We ran r2SCAN+U on cubic Cu₂MgMn₃O₈ in P4₃32, No. 212 and found that its nearest neighbours (Mn–O) is 1.92 Å, its nearest neighbours (Cu–O) is 1.98 Å and its nearest neighbours (Mg–O) is 2.07 Å.

When triclinic Cl₁₀IrY₆ in P-1, No. 2 is calculated with r2SCAN+rVV10, the plasma frequency is 0.22 eV, the rms Fermi velocity is 0.97 ×10⁵ m/s, the lowest plasma frequency is 0.14 eV, the highest plasma frequency is 0.30 eV, the resistivity times mean free path along best axis is 747 ×10⁻¹⁶ Ω m² and the spin polarisation of current is -93 %.

When monoclinic MnS₆ScY₂ in P2₁/c, No. 14 is calculated with r²SCAN, the electron mass (at 2° from the normal to the ab plane) is 1.4 m_e, the electron mass (at 2° from a) is 4.1 m_e and the electron mass (along b) is 5.2 m_e.

When cubic In₂LaY in Fm-3m, No. 225 is calculated with r²SCAN (remark: metallic, and in good metals electrons carry most of the heat), the bulk over shear modulus is 2.24, the longitudinal sound speed is 3.68 km/s, the transverse sound speed is 1.95 km/s, the mean sound speed is 2.18 km/s, the Debye temperature is 212 K and the minimum lattice thermal conductivity is 0.45 W/(m K).